Computed values

- Sc2BiSe (R-3m): r2SCAN+rVV10 ρ 6.75 g cm⁻³, energy above the convex hull of competing phases 50 meV per atom, atomisation energy per atom 4.73 eV/atom, N(E_F) 0.51 per eV per atom
- Mn3CoSi (P213): r²SCAN shear modulus 87 GPa, Young's modulus E 214 GPa
- orthorhombic Ba2SiO4 (Pnma), (001) surface: r²SCAN surface energy per unit area 0.65 J m⁻²
- Li3LuO3 (R-3): r²SCAN shear modulus 68 GPa, Young's modulus E 165 GPa
- La2CoMnO6 (C2/m): r²SCAN calculated E_g^dir 0.94 eV
- V2Si2O7 (P-1): r2SCAN+rVV10 magnetic moment per atom 0.00 Bohr magnetons per atom
- Ba2SrB18 (P4/mmm): r²SCAN (remark: without scattering by electrons) κ_L along a at room temperature (BTE, r2SCAN) 43.29 W/(m·K), κ_lat,b (300 K, BTE, r2SCAN) 43.29 W/(m·K), lattice contribution to the c-axis thermal conductivity at room temperature from Boltzmann transport theory at the r2SCAN level 31.01 W/(m·K), average lattice thermal conductivity κ_L at room temperature without isotope scattering (Boltzmann transport equation, r2SCAN) 44.74 W/(m·K), LTC in the direction of easiest heat flow at room temperature from the phonon Boltzmann equation at the r2SCAN level 43.29 W/(m·K)
- NaTl5Pb5 (Cm): r²SCAN ρ 10.42 g cm⁻³, energy above the convex hull of competing phases 16 meV per atom, atomisation energy per atom 2.38 eV/atom, N(E_F) 0.42 per eV per atom
- Nd6Zn5 (I4/mmm), wavelength: 633, thickness: 10: PBEsol, from the optical spectrum intraband plasma frequency 3.33 eV
- BaCuV2O7 (Pnma): r2SCAN+U with independent particles and r2SCAN+U's gap, where absorption reaches 1 per μm (remark: by direct transitions alone, 0.39 eV above the indirect gap) optical absorption edge taken at α = 1 μm⁻¹ 2.60 eV
- NdMoO4Br (P-1), (01-1) surface: r²SCAN surface energy per unit area 0.43 J m⁻²
- Na2VO3 (C2/c), temperature: 300: r²SCAN (remark: without scattering by spins) LTC in the direction of easiest heat flow at room temperature from the phonon Boltzmann equation at the r2SCAN level 4.41 W/(m·K), average lattice thermal conductivity κ_L at room temperature without isotope scattering (Boltzmann transport equation, r2SCAN) 3.87 W/(m·K), κ_L along a at room temperature (BTE, r2SCAN) 4.36 W/(m·K), κ_lat,b (300 K, BTE, r2SCAN) 3.85 W/(m·K), lattice contribution to the c-axis thermal conductivity at room temperature from Boltzmann transport theory at the r2SCAN level 3.34 W/(m·K)
- ZnGaPS (R3m): HSE06+D3 formation energy -0.71 eV/atom
- AlTi3N2 MAX phase: r²SCAN ħω_p (r²SCAN) 2.72 eV, r2SCAN square-wire resistivity ρ (w = 8 nm, T = 300 K) 78.8 micro-ohm cm, phonon-limited resistivity at 77 K from the Ziman formula (r2SCAN) 3.69 micro-ohm cm, Drude relaxation time at room temperature (r2SCAN) 10.2 fs, phonon-limited (1/ρ)(dρ/dT) at room temperature 0.474 % per K, r2SCAN electrical resistivity anisotropy ratio (max/min) 1.19
- AlSiCN (Pca21), (120) surface: r²SCAN surface energy per unit area 2.39 J m⁻²
- MnPt2Se6 (C2/m): HSE calculated band gap 0.70 eV
- Ti4InAlN2 (Pmma): r²SCAN mean atomic volume 13.7 A^3/atom
- Magnéli phase V5O9: r2SCAN+rVV10 shear modulus 98 GPa, Young's modulus E 255 GPa
- AcSb (Fm-3m): HSE (remark: without spin-orbit coupling) calculated band gap 0.10 eV
- Sc4AsTe3 (Cmmm): the Boltzmann equation for a metal (r2SCAN, scaled by Ziman's formula, with PBEsol's spin-orbit correction) phonon-limited resistivity at 77 K from the Ziman formula (r2SCAN, including any spin-orbit correction) 7.32 micro-ohm cm
- Sc(TeO3)F (Pnna): r²SCAN magnetic moment per atom 0.00 Bohr magnetons per atom
- Sm2MgGe2 (P4/mbm): r²SCAN middle principal plasma frequency normalised by the highest 0.73, fraction of incident solar radiation absorbed by a flat surface 54 %, daylight transmittance at a film thickness of 10 nm 23.6 %, localized surface plasmon resonance quality factor −ε_1/ε_2 at 555 nm 0.00, optical reflectivity at a wavelength of 555 nm 47 %, reflectance difference between polarizations at 555 nm 8 points
- calcium monoaluminate-II: r²SCAN total (electronic + ionic) dielectric constant 9.4
- Mg3NiO4 (Pm-3m), temperature: 600: Boltzmann equation in the hybrid HSE06 average phonon linewidth-to-frequency ratio at 600 K from the Boltzmann transport equation with HSE06 2.48 %, coherence (tunnelling) conductivity normalised to total κ_L at 600 K (HSE06 + BTE) 5.11 %
- Ag2Ga2Se3S (C2): HSE calculated band gap 1.59 eV
- Ti3SiO (Cmcm): r2SCAN with the coupling to phonons electronic heat capacity coefficient calculated with r2SCAN, after any correction for spin-orbit interaction 5.29 mJ/(mol K²)
- bixbyite lutetium sesquioxide, gap: G0W0: MPB, on r2SCAN with the gap of G0W0 from r2SCAN short-wavelength limit of anomalous group-velocity dispersion in a waveguide 534 nm
- Y5SiSe4 (I4/m): r²SCAN calculated band gap 0.00 eV
- In5SnSb3Te (P1): HSE magnetic moment per atom 0.00 Bohr magnetons per atom
- Zn3BeS4 (I-42m): HSE calculated E_g^dir 4.05 eV
- Fe7Ni2 (P-3m1), (11-21) surface: r²SCAN surface energy per unit area 2.58 J m⁻²
- Cr8O21 (P1), (011) surface: r²SCAN surface energy per unit area 0.36 J m⁻²